Simulation summary

HSE06 run on cubic AgBC4N4 in P-43m, cubic, substitutional Cl on the N site (Cl_{N}), 1 in 16 finished: mean dopant–nearest-neighbour distance = 1.678 Å, ΔV_atom/V_atom = 0.761 %
HSE06+D3 run on rhombohedral PtSSe in R-3m, rhombohedral, 2D slab, 4 layers finished: cleavage energy = 0.4 J/m2
r²SCAN run on tetragonal In2SbSe (110) in P4/mmm, tetragonal, 5.9 Å film finished: density of electronic states g(E) within roughly 0.2 eV on either side of the Fermi level = 0.292 states/eV per atom
r2SCAN+D3(BJ)+SOC run on tetragonal BaZnGa2Al in I-4m2, tetragonal finished: density of electronic states g(E) within roughly 0.4 eV on either side of the Fermi level = 0.317 states/eV per atom
HSE06 run on tetragonal Mg4MnSTe4 (100) in I-4, tetragonal, 9.8 Å film finished: conduction band minimum below the vacuum level = 3.9 eV
mBEEF run on rhombohedral La3Rh2 in R-3, rhombohedral finished: density of electronic states g(E) within roughly 0.4 eV on either side of the Fermi level = 0.801 states/eV per atom
LDA run on hexagonal Cd3SSe2 (10-10) in P6_3mc, hexagonal, 3.7 Å film finished: conduction band minimum below the vacuum level = 4.1 eV
HSE06 run on tetragonal La2Au3AgAl4 in P-4m2, tetragonal, neutral Ag on the Au site (Ag_{Au}) (5-fold site), 30-atom cell finished: density of electronic states g(E) within roughly 0.4 eV on either side of the Fermi level = 0.438 states/eV per atom
PET-MAD-S 1.6 (machine-learned potential) run on monoclinic InAl3P2As2 in Cm, monoclinic finished: compression modulus = 69 GPa
HISS+SOC run on monoclinic InGa3Al2As6 (100) in C2, monoclinic, 12.1 Å film finished: calculated minimum direct band gap = 1.808 eV
PBEsol run on cubic Ti6AlSnC2 in Fm-3m, cubic finished: density of electronic states g(E) within roughly 0.4 eV on either side of the Fermi level = 0.864 states/eV per atom, Hill shear modulus = 82.36 GPa, Hill Young's modulus EH = 211.5 GPa, highest zone-center phonon frequency of the computed cell = 675.6 cm⁻¹, formation energy referenced to the Pm-3m phases of Ti3AlC and Ti3SnC = -6.328 meV/atom, Voigt-Reuss-Hill Poisson ratio ν_VRH = 0.284
HSE06 run on orthorhombic V3SiC (001) in Pnma, orthorhombic, 16.7 Å film (remark: doubtful: it includes the strain energy of another functional's geometry) finished: specific surface energy = 2.9 J/m2